Calculated properties

crystalline InGaZnO4 (R3m) containing 4.9×10²⁰ cm⁻³ of substitutional Ta on 4% of the In positions, Ga and Zn ordered into separate layers, periodic impurities in the neutral charge state, lattice vectors from r2SCAN before doping, SOC off
functional: TASK on r2SCAN geometries
remark: not checked against measurements
Fermi level position above the conduction band edge of the undoped host in the rigid-band approximation (RBA) at the same electron count: 1.051 eV
g(EF) of the undoped host in the rigid-band model at equal electron concentration: 1.7e+21 per eV per cm³

Sb_Ti-doped TiO2 anatase (I41/amd) at 1.56% Ti-site occupancy (4.6×10^20 cm^-3), neutral dopants in a periodic supercell, undoped r2SCAN lattice parameters, without SOC
functional: TASK on r2SCAN geometries
remark: not checked against measurements
EF − EC: 0.196 eV

As-doped diamond (Fd-3m) with [As] = 2.8×10²¹ cm⁻³ (1.56 at.% on C sites), neutral dopants in a periodic supercell, undoped r2SCAN lattice parameters, without SOC
functional: HSE06 on r2SCAN geometries
remark: not checked against measurements
Fermi level position above the conduction band edge of the undoped host in the rigid-band approximation (RBA) at the same electron count: 0.431 eV
g(EF) of the undoped host in the rigid-band model at equal electron concentration: 1e+22 per eV per cm³

In2O3 (space group Ia-3) with 6.25% of the In atoms replaced by Se (1.9×10²¹ cm⁻³), uncharged dopants in a regular array, each next to 6 oxygen atoms, r2SCAN lattice as before doping, point symmetry 1 at the dopant, SOC ignored
functional: TASK on r2SCAN geometries
remark: not checked against measurements; another form is close in energy, and other methods may prefer it
height of the Fermi level above the conduction band bottom in the undoped crystal with the same free-electron density and a uniform neutralising background: 1.611 eV

β-Ga2O3:Ta (C2/m) with [Ta] = 1.6×10²¹ cm⁻³ (4.17% of the Ga sites), neutral dopant in a periodic supercell, site coordinated by 6 O, undoped r2SCAN lattice parameters, Cs site symmetry, without SOC
functional: r2SCAN meta-GGA
remark: not checked against measurements
Fermi level position above the conduction band edge of the undoped host in the rigid-band approximation (RBA) at the same electron count: 1.358 eV
g(EF) of the undoped host in the rigid-band model at equal electron concentration: 2.3e+21 per eV per cm³

1.4×10²¹ cm⁻³ Se-doped GaAlAs2 (P-4m2 host, As-site dopant fraction 6.25%), ordered alloy phase, periodic dopants in the neutral charge state, undoped r2SCAN lattice vectors, spin-orbit effects omitted
functional: HSE06 on r2SCAN geometries
remark: not checked against measurements; the sampled k-points may miss some valleys
height of the Fermi level above the conduction band bottom in the undoped crystal with the same free-electron density and a uniform neutralising background: 0.505 eV

InGaZnO4 (R3m) containing 1.4×10²¹ cm⁻³ of P_Zn defects (11.1% of Zn sites), layered Ga/Zn ordering, periodically repeated neutral impurities of Cs symmetry, r2SCAN lattice of the pure host crystal, spin-orbit coupling not included
functional: TASK on r2SCAN geometries
remark: not checked against measurements; the host is distorted throughout the cell; another form is close in energy, and other methods may prefer it
EF − EC: 1.021 eV

GaAlAs2 (space group P-4m2) in which Si replaces 3.12% of the Al atoms (3.4×10²⁰ cm⁻³), ordered alloy phase, periodic dopants in the neutral charge state, undoped r2SCAN lattice vectors, spin-orbit effects omitted
functional: LAK on r2SCAN geometries
remark: not checked against measurements; the sampled k-points may miss some valleys
EF − EC: 0.305 eV